First-principles data

Within r2SCAN, tricalcium silicate [P6_3mc, hexagonal] is found to have a VB1–VB2 splitting of 1.22 eV. BaLu2PdO5 [P4/mbm, tetragonal] was studied in r2SCAN, where its VB1–VB2 splitting equals 0.00 eV. Within r²SCAN+rVV10, K4ZnP2S8 [P-1, triclinic] is found to have a VB1–VB2 splitting of 0.08 eV. Sr3MgPdO6 [R-3c, rhombohedral] was studied in r2SCAN, where its VB1–VB2 splitting equals 0.06 eV. strontium germanate [P-1, triclinic] was studied in r2SCAN, where its VB1–VB2 splitting equals 0.00 eV. CuAu-ordered Ga0.5Al0.5As was studied in r2SCAN, where its VB1–VB2 splitting equals 0.00 eV. Within r²SCAN+rVV10, Fr2Li2HfTe4 [C222, orthorhombic] is found to have a VB1–VB2 splitting of 0.61 eV. Within r²SCAN+rVV10, Th6IrCl15 [Im-3m] is found to have a VB1–VB2 splitting of 0.00 eV. Within r2SCAN, Na5ClF4 [C2/m, monoclinic] is found to have a VB1–VB2 splitting of 1.06 eV. Within r2SCAN, MgAl2Si6O16 [P1, triclinic] is found to have a VB1–VB2 splitting of 0.07 eV. Within r2SCAN, Li2TlF5 [Cmcm, orthorhombic] is found to have a VB1–VB2 splitting of 0.21 eV. Within r2SCAN, Li3YSc2Se6 [C2/m, monoclinic] is found to have a VB1–VB2 splitting of 0.00 eV.